GaBr$_{2}$F [Pnna, orthorhombic] | hybrid DFT (HSE06) | computed bandgap 4.38 eV
Mg$_{2}$VO$_{3}$(PO$_{4}$) [Cm, monoclinic] | hybrid DFT (HSE06) | computed bandgap 4.66 eV
EuAlB$_{3}$O$_{7}$ [Cmme, orthorhombic] | DFT (r2SCAN) | computed bandgap 0.33 eV
Au$_{2}$SiTe$_{3}$ [Imm2, orthorhombic] | hybrid DFT (HSE06) | computed bandgap 0.00 eV
Nb$_{2}$NiSe$_{4}$S$_{2}$ [C2/m, monoclinic] | r2SCAN+rVV10 | computed bandgap 0.00 eV
TlScGeI$_{6}$ [P312, trigonal] | hybrid DFT (HSE06) | computed bandgap 2.85 eV
stannite-type Cu2HgSnTe4 | hybrid DFT (HSE06) | computed bandgap 0.39 eV
TiNiB$_{4}$ [P6/mmm, hexagonal] | DFT (r2SCAN) | computed bandgap 0.00 eV
BaCuAl$_{6}$ [P4/mmm, tetragonal] | DFT (r2SCAN) | computed bandgap 0.00 eV
C16H26Cl4N2O8Pt [P-1] | r2SCAN+rVV10 | computed bandgap 2.58 eV
ZnRe$_{2}$O$_{8}$ [P$\bar{3}$m1, trigonal] | r2SCAN+rVV10 | computed bandgap 4.45 eV
SbS2 [C2/m] | GW (G0W0 from r2SCAN) | computed bandgap 1.73 eV